## Al7 B1 N8 (space group Cm, #8), point defect Ce(Al), an ordered alloy, on the 4b site with 4 N neighbours at a mean 1.90 Å
DD-RSH-CAM results
closest cerium–nitrogen distance, charge state +2: 2.13 angstrom
Ce off-site displacement, q = +2: 0.26 angstrom
closest cerium–nitrogen distance, charge state +1: 2.14 angstrom
Ce off-site displacement, q = +1: 0.16 angstrom
closest cerium–nitrogen distance, charge state 0: 2.20 angstrom
Ce off-site displacement, q = 0: 0.14 angstrom